First-principles data

Compound, Space group, Case, Theory, Remark, Electron affinity χ [eV], measured
alpha-quartz GeO2, P3121, "(0001) surface, 11.2 Å film", DFT-r2SCAN, -, 4.86, -
(110)-oriented zinc-blende BN surface, -, 12.8 Å film, DFT (LDA), -, 4.52, "BN (cubic, F-43m): electron affinity -0.3 eV"
Mg3ZnO4, R-3m, "(11-20) surface, 7.5 Å film", DFT-HSE06, -, 2.81, -
(11-20)-oriented TlGaPAs surface, No. 160, 6.2 Å film, DFT (LDA), -, 4.80, -
NaBiSe2, Fd-3m, "(001) surface, 12.1 Å film", DFT (LDA), -, 3.73, -
Sr2MgH6 (strontium magnesium hydride), -, "(10-10) slab, about 9 Å thick (on the ordered crystal's own axes), with Br for the outermost H", DFT-PBEsol, -, 2.46, -
InGaS2 (indium gallium sulfide), No. 164, "freestanding sheet, 3 layers", PBE+D3(BJ), doubtful, 4.44, -
WSSe, No. 160, "freestanding sheet, 3 layers", DFT (LDA), doubtful, 3.54, -
InTe, P63/mmc, "sheet, 2 layers", HSE06@PBE, -, 3.88, -
GeSiO4, P21/c, "(001) surface, 4.7 Å film", vdW-DF-cx, -, 4.00, -
(100)-oriented scrutinyite-type SnO2 surface, -, 9.6 Å film, PW91, -, 6.90, SnO2 (P42/mnm): electron affinity 4.5 eV
(110)-oriented Pb2SSe surface, No. 123, 6.0 Å film, DFT-PBEsol, -, 3.05, -
orthorhombic CaCl2, Pnnm, "(010) surface, 16.0 Å film", HSE06@PBE, -, 1.96, -
AlAs (aluminum arsenide), -, "(110) slab, about 14 Å thick, with Sb for the outermost As", DFT-PBE, -, 4.24, -
(100)-oriented In3GaTe2Se2 surface, No. 5, 12.2 Å film, DFT-r2SCAN, "doubtful: the cells may differ in a second way, such as a distortion that only some of them made, so their differences needn't come from the stated change", 4.45, -
(001)-oriented pyrite PtP2 surface, -, 11.4 Å film, DFT-PBEsol, -, 5.20, -
(110)-oriented zinc-blende GaSb surface, No. 216, 13.2 Å film, rev-vdW-DF2, -, 4.25, "electron affinity 4.06 eV (single crystal, (110) face, photoelectric threshold minus gap)"
(100)-oriented LiGaSSe surface, No. 31, 9.7 Å film, DFT-PBE, -, 3.51, -
Sb2S3, R-3m, "sheet, 1 layer", revPBE, -, 4.92, -
(110)-oriented zinc-blende CdTe surface, No. 216, 4.7 Å film, revPBE, -, 3.34, "CdTe (zinc blende, F-43m): electron affinity 4.28 eV (300 K)"
(100)-oriented LiBGeO4 surface, No. 82, 6.8 Å film, DFT-PBE, -, 3.40, -
Hf2SnS3O3, -, freestanding sheet, DFT-PBEsol, doubtful, 4.63, -
H2NiO2, No. 164, "freestanding sheet, 1 layer", DFT (LDA), -, 1.05, -
In2GaP3, Imm2, "(100) surface, 8.0 Å film", DFT (LDA), -, 4.25, -
Ge3Si, R3m, "(11-20) surface, 6.0 Å film, hydrogen-capped", DFT-r2SCAN, -, 3.03, -
Bi2Te2Se, -, sheet, HSEsol, -, 4.67, -
(010)-oriented In2Al2N3P surface, No. 8, 7.0 Å film, DFT-PBEsol, -, 4.41, -
ZrPtS2Se2, -, sheet, DFT-PBEsol, doubtful, 5.00, -
In3PAs2, P3m1, "(11-20) surface, 6.5 Å film", AM05, -, 4.31, -
AlSb (aluminum antimonide), No. 216, "(110) slab, 8.7 Å film", DFT-r2SCAN, -, 4.09, "electron affinity 3.65 eV (single crystal, (110) face, photoelectric threshold minus gap)"
Mg5S4Te, I-4m2, "(100) surface, 6.2 Å film", DFT (LDA), -, 3.26, -
(11-20)-oriented MgZn2S2Se surface, No. 156, 5.9 Å film, HSE06@PBE, -, 3.28, -